Simulation summary

crystal; symmetry; system; functional; remark; formation energy [eV]
triclinic H8CdCuO4Cl4; P-1; neutral O vacancy (VO) (3-fold site), 36-atom cell, μ_i = μ_i(pure element); r2SCAN; doubtful: it includes the strain energy of another functional's geometry; 3.9
cubic ZrAuZn2; F-43m; neutral H interstitial (H_i), 32-atom cell, μ_i = μ_i(pure element); PBEsol; -; 0.7
tetragonal Ti4Ru2NiAl9; P4mm; neutral Ti vacancy (VTi) (site 4 of 4), 32-atom cell, μ_i = μ_i(pure element); HSE06; doubtful: it includes the strain energy of another functional's geometry; 1.7
Sc4ZrCu; P4/mmm; neutral Sc-on-Cu antisite, 24-atom cell, from the pure elements; HSE06; doubtful: it includes the strain energy of another functional's geometry; 2.1
cubic YbHg; Pm-3m; neutral Yb vacancy (VYb), 32-atom supercell, Yb-rich conditions; r2SCAN; -; 2.1
rhombohedral Au6Zn8Sn; R-3; neutral Zn vacancy (VZn) (11-fold site), 30-atom cell, μ_i = μ_i(pure element); PBEsol; -; 0.9
tetragonal BaAu2AlSn; P4/nmm; neutral Al vacancy (VAl), 30-atom cell, μ_i = μ_i(pure element); PET-MAD-S 1.6 (machine-learned potential); -; 1.4
tetragonal Ba3Sc2O7; I4/mmm; neutral O vacancy (VO) (site 3 of 3), 24-atom cell, μ_i = μ_i(pure element); HSE06; doubtful: it includes the strain energy of another functional's geometry; -1.8